First-principles data

crystal	case	method	remark	result
palladium(111) on top of molybdenum monoboride (110)	-	r²SCAN+rVV10	-	work of separation W_sep 4.01 J/m2; work of adhesion (limited to the metal's work of cohesion) 3.78 J/m2; wetting angle 0 degrees; equilibrium interfacial distance d0 1.55 Å
tetragonal Hf3Ge2(100) deposited on tetragonal praseodymium oxyiodide (001)	-	r²SCAN+rVV10	-	minimum distance across the interface d_min 2.88 Å; interface dipole barrier 0.31 eV
calcium monosilicide on an aluminum phosphide (001) substrate	-	r2SCAN meta-GGA	-	interfacial energy per unit area (γ_int) 0.07 J/m2
Pmmn TaNi3(010) on I41/amd NbBO4(110)	-	r²SCAN+rVV10	this method failed a lab check: work of separation	work of separation W_sep 2.24 J/m2
tungsten carbide on a 3C-SiC(110) substrate	-	r2SCAN meta-GGA	-	interfacial energy per unit area (γ_int) 3.08 J/m2
a-Sr0.6Zr0.4O1.02N0.25/gallium nitride	-	r²SCAN with hybrid band edges	a learned potential made the glass	valence band offset Ev(GaN) − Ev(Sr0.6Zr0.4O1.02N0.25) -0.441 eV
PtSTe/Mo0.5W0.5Se2 bilayer	-	HSE06 with r²SCAN's spin-orbit shift	-	theoretical bandgap of Mo0.5W0.5Se2 1.759 eV; theoretical bandgap of PtSTe 1.230 eV
TaC on GaN(0001)	-	r2SCAN meta-GGA	-	interfacial energy per unit area (γ_int) -0.19 J/m2
tetragonal PZT 50/50 (110) [perovskite (100)] deposited on tetragonal zinc tin arsenide (100)	-	r²SCAN+rVV10	-	work of separation W_sep 1.15 J/m2; minimum distance across the interface d_min 1.98 Å; interface dipole barrier -0.81 eV
a-Hf0.6Zr0.4O2/gallium arsenide	-	r²SCAN with hybrid band edges	a learned potential made the glass; this method failed its lab check	conduction band offset Ec(Hf0.6Zr0.4O2) − Ec(GaAs) 1.793 eV; valence band offset Ev(GaAs) − Ev(Hf0.6Zr0.4O2) 2.772 eV
Lu3Si5 on a N-terminated diamond(001) substrate	-	r²SCAN with HSE06 band edges	this method failed its lab check	electron barrier height 3.07 eV; hole barrier height 2.23 eV
cubic vanadium nitride (100) deposited on calcium ferrite-type strontium indate (100)	-	r²SCAN+rVV10	this method failed a lab check: work of separation	work of separation W_sep 1.61 J/m2
α-FeSi2 on a 6H-SiC(000-1) substrate	-	r²SCAN with HSE06 band edges	this method failed its lab check	electron barrier height 0.91 eV; hole barrier height 1.99 eV
MgS0.375Se0.625/Hg0.25Cd0.75S heterojunction, pseudomorphic on InP(001)	-	HSE06 with spin–orbit coupling	-	conduction band offset Ec(Hg0.25Cd0.75S) − Ec(MgS0.375Se0.625) -1.603 eV; valence band offset Ev(MgS0.375Se0.625) − Ev(Hg0.25Cd0.75S) -0.481 eV; theoretical bandgap of MgS0.375Se0.625 3.686 eV; theoretical bandgap of Hg0.25Cd0.75S 1.602 eV
Pm-3m BaZrO3(100) on P63/mmc MoSe2(0001)	-	r²SCAN+rVV10 with HSE06 band edges	-	valence band offset Ev(BaZrO3) − Ev(MoSe2) -0.94 eV; conduction band offset Ec(BaZrO3) − Ec(MoSe2) 2.34 eV
P21/m HfTe3(001) on Fm-3m NbN(100)	-	r²SCAN+rVV10	-	work of separation W_sep 1.06 J/m2; minimum distance across the interface d_min 3.02 Å; Φ(HfTe3) − Φ(NbN) 1.89 eV
platinum(111) on top of tungsten trioxide (010)	-	r²SCAN+rVV10	-	equilibrium interfacial distance d0 1.88 Å
I41/amd NbBO4(110) on R-3m B6O(10-11)	-	r²SCAN+rVV10 with HSE06 band edges	-	valence band offset Ev(NbBO4) − Ev(B6O) -2.36 eV; conduction band offset Ec(NbBO4) − Ec(B6O) -0.86 eV
Ga in place of Si at the interface of Pt2Si(001) on Si(001)	1.69×10¹⁴ per cm²	HSE06 hybrid DFT	another sort of site lies lower; an idealized interface; the same calculation in r2SCAN failed its lab check	n-type SBH modulation by the interfacial dopant, relative to the undoped contact 0.17 eV
amorphous Hf0.5Sr0.5O1.09N0.27 on 4H-SiC	-	r²SCAN with hybrid band edges	a learned potential made the glass; this method failed a lab check: barrier for electrons	conduction band offset Ec(Hf0.5Sr0.5O1.09N0.27) − Ec(4H-SiC) -0.206 eV
NbGa3 on F-terminated diamond(001)	-	r²SCAN with HSE06 band edges	this method failed its lab check	electron barrier height 1.51 eV; hole barrier height 3.79 eV
monoclinic niobium pentoxide (100) deposited on cubic rubidium oxide (111)	-	r²SCAN+rVV10	-	work of separation W_sep 0.53 J/m2; minimum distance across the interface d_min 2.82 Å; interface dipole barrier 3.24 eV
potassium niobate/Ba0.5Pb0.5TiO3 heterojunction, pseudomorphic on GdScO3(001)	-	a dielectric-dependent hybrid with spin–orbit coupling	this method failed a lab check: barrier for electrons	conduction band offset Ec(Ba0.5Pb0.5TiO3) − Ec(KNbO3) 0.383 eV
Pt_Al at the Al(001)/Si(001) interface	0.42×10¹⁴ per cm²	r2SCAN meta-GGA	an idealized interface; this method failed its lab check	n-type SBH modulation by the interfacial dopant, relative to the undoped contact 0.00 eV